We ran r2SCAN on interstitial molecular O2 in amorphous gallium zinc oxide (Ga:Zn = 1:1) (charge -2, as a peroxide ion, with O bonded to Ga at 1.91 Å, Zn at 2.04 Å, and O bonded to Zn at 1.99 Å, Zn at 2.00 Å) (remark: a learned potential made the glass) and found that its interatomic distance in the O–O bond is 1.472 Å, its highest defect-mode frequency in the harmonic, fixed-host approximation is 896 cm-1 and its average Bader charge of those O atoms is -0.71 e.